crystal; symmetry; functional; result
Al1 Pt6 Ta1; P4/mmm; r2SCAN+D3(BJ); density of states within about 0.4 eV of the Fermi level 0.271 states/eV per atom
Hf1 Ir3 Ru3 Sc3 Zr2; Imm2; DFT-PBEsol; "density of states within about 0.4 eV of the Fermi level 0.341 states/eV per atom; shear modulus (Hill average) 87.84 GPa; Young's modulus (Hill average) 228.9 GPa; highest zone-centre vibration of the computed cell 294.1 cm⁻¹; energy of mixing from ScZrRuIr and ScHfRuIr in the F-43m structure 0.384 meV/atom; Poisson's ratio (Hill average) 0.303"